Computed values

Task: estimate the scalar-relativistic MP2 result for an isolated pair of neutral Na and Sn atoms (lowest electronic state found, head-on collision, by centre-of-mass energy) (remark: not checked against measurements).
Answer: closest-approach distance at 1 eV 2.050 Å, closest-approach distance at 3 eV 1.864 Å, closest-approach distance at 10 eV 1.560 Å, closest-approach distance at 30 eV 1.270 Å, closest-approach distance at 100 eV 0.995 Å and closest-approach distance at 300 eV 0.749 Å

Task: estimate the scalar-relativistic CCSD(T) result for an isolated pair of neutral Cl and W atoms (lowest electronic state found, head-on collision, by centre-of-mass energy) (remark: not checked against measurements).
Answer: closest-approach distance at 300 eV 0.825 Å, closest-approach distance at 1000 eV 0.589 Å and closest-approach distance at 3000 eV 0.4173 Å

Q: What does scalar-relativistic MP2 give for an isolated system of one neutral hydrogen atom and one neutral rubidium atom (lowest electronic state found, head-on collision, by centre-of-mass energy) (remark: not checked against measurements)?
A: The closest-approach distance at 1 eV is 1.539 Å, the closest-approach distance at 3 eV is 1.363 Å, the closest-approach distance at 10 eV is 1.057 Å, the closest-approach distance at 100 eV is 0.506 Å, the closest-approach distance at 300 eV is 0.3131 Å and the closest-approach distance at 1000 eV is 0.175 Å.

Q: What does scalar-relativistic LDA give for an isolated system of one neutral oxygen atom and one neutral copper atom (lowest electronic state found, head-on collision, by centre-of-mass energy) (remark: not checked against measurements)?
A: The closest-approach distance at 1000 eV is 0.3855 Å and the closest-approach distance at 3000 eV is 0.2423 Å.